{"formula": "trigonal HgZn₃Se₂Te₂", "sg": "P3m1", "case": "(0001) biaxial strain, ε = +1.5%", "xc": "PBEsol+U", "volume [Å³ per atom]": 26.7}
{"formula": "tetragonal CaCdHg₆S₈", "sg": "P4̄2m", "xc": "HSE06@PBE", "calculated smallest direct gap [eV]": 1.004}
{"formula": "MgSc2V2Cd", "sg": "Cmmm", "case": "+2.4% biaxial strain in the (001) plane", "xc": "LAK", "calculated band gap [eV]": 0.00}
{"formula": "orthorhombic Cs₂TeSe₂", "sg": "Cmc2₁", "case": "under uniaxial strain of +0.8% in the [010] direction", "xc": "r2SCAN0", "calculated smallest direct gap [eV]": 2.427}